Calculated properties

1. amorphous SiO2 with 4.1 OH/nm², reaction O-[C3H9Si]* + Al(iBu)3 → O-Al(iBu)2* + [C3H9Si]iBu (Al(iBu)3 = triisobutylaluminium) at a full inhibitor layer of (dimethylamino)trimethylsilane (bound by SiMe3(NMe2) + H* → SiC3H9* + C2H7N; 2.8 per nm²), less one molecule per cell,, in-plane cell area 1.45 nm²: rev-vdW-DF2//r²SCAN+rVV10 (remark: not checked against measurements; one patch of a glass that a learned potential made; the slab has a lower form) transition-state energy (relative to the separated reactants) 1.53 eV, activation barrier (from the adsorbed state) 2.43 eV